Simulation summary

At the AM05 level, La2CaTe3 (P-3m1, No. 164) (+3.6% [0001]/[1-100] shear strain) shows a density of states within about 0.2 eV of the Fermi level of 0.436 states/eV per atom, an energy relative to the unstrained cell of 5.877 meV/atom and a shear stress of 1.600 GPa.

According to AM05, YCu2GeP (I4mm) has a density of states within about 0.2 eV of the Fermi level of 0.449 states/eV per atom.

At the v2-sregTM level, Al3Ir5 (Cmmm, No. 65) (with the lattice vectors of Pt5Al3) shows a density of states within about 0.2 eV of the Fermi level of 0.815 states/eV per atom.

According to hybrid DFT (HSE06), AlHg3La (I4mm, No. 107) (-0.5% biaxial strain parallel to (001)) has a density of states within about 0.2 eV of the Fermi level of 0.342 states/eV per atom.

According to DFT (PBEsol), NbFeF6 (Fm-3m, No. 225) (-0.5% biaxial strain parallel to (001)) has a density of states within about 0.2 eV of the Fermi level of 0.592 states/eV per atom, a spin polarisation near the Fermi level of -100 %, a largest spin moment on one atom of 3.448 μB, an energy relative to the unstrained cell of 0.496 meV/atom and a mean in-plane stress, positive in tension of -1.082 GPa.

At the OFR2 level, AlCu2Ni2 (I4/mmm, No. 139) (+1% biaxial strain parallel to (001)) shows a density of states within about 0.2 eV of the Fermi level of 0.452 states/eV per atom.

According to r²SCAN+rVV10, InTa2C (R3m, No. 160) has a density of states within about 0.2 eV of the Fermi level of 0.377 states/eV per atom and a mean Fermi velocity of 5.265 10⁵ m/s.

At the DFT (r2SCAN) level, Co3NiSi4 (R3, No. 146) shows a density of states within about 0.2 eV of the Fermi level of 0.380 states/eV per atom, a shear modulus (Hill average) of 119.8 GPa, a Young's modulus (Hill average) of 307.9 GPa, an elastic constant C11 of 408.4 GPa, an elastic constant C12 of 157.8 GPa and an elastic constant C13 of 152.8 GPa.